Computed values

Formula	Symmetry	System	Method	Remark	Result	experimental value
PdTaNbS6 (palladium tantalum niobium sulfide)	Cm, #8	uniaxial [010] strain of +2.25%, laterally clamped	PBE+D3(BJ)	-	N(E) within ~0.2 eV of E_F 0.134 states/eV per atom; strain energy 4.723 meV per atom; uniaxial normal stress (compression negative) 3.820 GPa	-
Ge3 Ni4 Si1	Pm, #6	under biaxial strain of -0.8% in the (100) plane	DFT (r2SCAN)	-	N(E) within ~0.2 eV of E_F 0.255 states/eV per atom; strain energy 1.284 meV per atom; average in-plane stress (tensile positive) -1.974 GPa	-
Nb4 O5 S3	-	two-dimensional structure	DFT-PBEsol	-	N(E) within ~0.2 eV of E_F 0.482 states/eV per atom	-
IrPtNi2Si4	Pm	-	LAK	-	N(E) within ~0.2 eV of E_F 0.255 states/eV per atom	-
NiAs-type titanium monosulphide	-	uniaxial [0001] strain of +1.6%	DFT (r2SCAN)	-	N(E) within ~0.2 eV of E_F 0.470 states/eV per atom	-
LiVO2 (lithium vanadium oxide)	R3m, #160	-	DFT (LDA)	doubtful	N(E) within ~0.2 eV of E_F 0.488 states/eV per atom; average Fermi velocity 2.849 10⁵ m/s	-
intermetallic Ni4TiAl3	Im-3m, #229	-	DFT-PBEsol	-	N(E) within ~0.2 eV of E_F 0.605 states/eV per atom; isotropic shear modulus μ (Hill approximation) 78.39 GPa; Hill Young's modulus E_H 204.6 GPa; elastic stiffness coefficient c11 233.0 GPa; elastic stiffness coefficient c12 145.6 GPa; elastic stiffness coefficient c44 115.8 GPa	-
TaMoSe4 (tantalum molybdenum selenide)	-	two-dimensional structure	PBE+SOC	-	N(E) within ~0.2 eV of E_F 0.584 states/eV per atom	-
Co5Cu3	P-6m2	-2.4% biaxial strain in the (0001) plane	AM05	-	N(E) within ~0.2 eV of E_F 0.842 states/eV per atom; DOS spin polarization near E_F -61.46 %; maximum local spin moment 1.629 μ_B	-
Ta2Nb2WC5	R-3m	-1% biaxial strain in the (0001) plane	DFT-PBEsol	doubtful: the k-mesh, or the interpolation on it, may be too coarse	N(E) within ~0.2 eV of E_F 0.356 states/eV per atom	-
rock-salt AgF	Fm-3m	-	DFT (r2SCAN)	doubtful	N(E) within ~0.2 eV of E_F 0.084 states/eV per atom	-
Hg3PSb	Pmm2	-	DFT-PBE	-	N(E) within ~0.2 eV of E_F 0.344 states/eV per atom	-
S3 Se1 W1 Zr1	P3m1, #156	-	DFT-PBE	-	N(E) within ~0.2 eV of E_F 0.283 states/eV per atom	-
K2TiMoO6 (potassium titanium molybdenum oxide)	P4/mmm, #123	at p = 10 GPa	SCAN	-	N(E) within ~0.2 eV of E_F 0.090 states/eV per atom	-
MoGeSi	I4mm	+2.4% biaxial strain in the (110) plane, other dimensions held	DFT (LDA)	-	N(E) within ~0.2 eV of E_F 0.180 states/eV per atom; average Fermi velocity 4.028 10⁵ m/s	-
rock salt scandium(III) nitride	Fm-3m, #225	+2.4% biaxial strain parallel to (001), zero out-of-plane strain	DFT-PBEsol	-	N(E) within ~0.2 eV of E_F 0.026 states/eV per atom; strain energy 19.07 meV per atom; average in-plane stress (tensile positive) 10.96 GPa	-
ZrNb2N3 (zirconium niobium nitride)	Immm, #71	under biaxial strain of +2% in the (001) plane	DFT (r2SCAN)	-	N(E) within ~0.2 eV of E_F 0.366 states/eV per atom; strain energy 13.63 meV per atom; average in-plane stress (tensile positive) 9.544 GPa	-
Br1 P1 Ru1	P-6m2, #187	at p = 0.5 GPa	rVV10	-	N(E) within ~0.2 eV of E_F 0.613 states/eV per atom; DOS spin polarization near E_F 8.84 %; maximum local spin moment 2.791 μ_B	-
MoFeGa2Ge2 (molybdenum iron gallium germanide)	P-4m2, #115	uniaxial [100] strain of +0.8%	DFT (LDA)	-	N(E) within ~0.2 eV of E_F 0.791 states/eV per atom; DOS spin polarization near E_F -13.13 %; maximum local spin moment 1.448 μ_B; strain energy 0.238 meV per atom; uniaxial normal stress (compression negative) 0.642 GPa	-
face-centered cubic platinum	-	-	DFT (LDA)	-	N(E) within ~0.2 eV of E_F 1.737 states/eV per atom; average Fermi velocity 4.408 10⁵ m/s; isotropic shear modulus μ (Hill approximation) 67.88 GPa; Hill Young's modulus E_H 189.5 GPa; elastic stiffness coefficient c11 373.5 GPa; elastic stiffness coefficient c12 268.4 GPa	shear modulus = 60.8 GPa (293 K), Young's modulus = 167 GPa (polycrystal, drawn), C11 = 346.7 GPa (cubic, single crystal), C12 = 250.7 GPa (fcc, 298 K)
In2GaSe4 (indium gallium selenide)	-	two-dimensional structure	DFT-PBEsol	-	N(E) within ~0.2 eV of E_F 0.419 states/eV per atom	-
rammelsbergite (nickel diarsenide)	Pnnm, #58	-	DFT (r2SCAN)	-	N(E) within ~0.2 eV of E_F 0.373 states/eV per atom	-
Mn6PtNiN2 (manganese platinum nickel nitride)	P4/mmm, #123	-	DFT-PBE	-	N(E) within ~0.2 eV of E_F 1.140 states/eV per atom	-
NaCl-type yttrium monoantimonide	-	at p = 6 GPa	LAK	-	N(E) within ~0.2 eV of E_F 0.119 states/eV per atom	-